Crystal, Space group, Functional, Remark, Mixing energy relative to Ga₃Al₃AsSb₅ and Ga₃B₃AsSb₅ in the P1 structure [meV atom⁻¹]
monoclinic Al₂Ga₃BAsSb₅, Cm, hybrid DFT (HSE06), doubtful: it includes the strain energy of another functional's geometry, 17.00